DFT results

compound, space group, case, functional, remark, result
YLuO3, Cm, "N atom occupying an O lattice site (N(O)) (site 7 of 9), 1 in every 18 substituted", MACE-MPA-0 (machine-learned potential), -, ΔE_sub 4.92 eV
Sc2NbPt9, P4/mmm, "Ir atom occupying a Pt lattice site (Ir(Pt)) (site 2 of 4), 1 in every 18 substituted", DFT-LDA, doubtful: it includes the strain energy of another functional's geometry, ΔE_sub 0.74 eV
NaReF6, Fm-3m, "(110) slab, 8.9 Å thick film", DFT (PBEsol), -, net magnetization 0.25 μ_B/atom
Mg2YSi2, P4/mmm, "neutral Si-on-Mg antisite defect (Si(Mg)) (site 2 of 2), supercell of 30 atoms", DFT (PBEsol), -, density of electronic states g(E) within roughly 0.4 eV on either side of the Fermi level 0.389 states/eV per atom